[r²SCAN+rVV10] alpha-As2Te3 (C2/m), Au on As's site, on the 4i site with 6 Te neighbours at a mean 2.87 Å (remark: this charge state isn't settled): distance from the Au atom to its nearest neighbour, Te (charge +1) = 2.65 Å, displacement of the Au atom from the lattice site (charge +1) = 0.17 Å, distance from the Au atom to its nearest neighbour, Te (charge 0) = 2.65 Å, displacement of the Au atom from the lattice site (charge 0) = 0.12 Å, distance from the Au atom to its nearest neighbour, Te (charge -2) = 2.60 Å, displacement of the Au atom from the lattice site (charge -2) = 1.38 Å
[DD-RSH-CAM] cubic Mg3CdTe4 (P-43m, #215), Au(Mg), atomically ordered alloy: distance from the Au atom to its nearest neighbour, Te (charge +3) = 2.58 Å, displacement of the Au atom from the lattice site (charge +3) = 0.94 Å, distance from the Au atom to its nearest neighbour, Te (charge +1) = 2.69 Å, displacement of the Au atom from the lattice site (charge +1) = 0.17 Å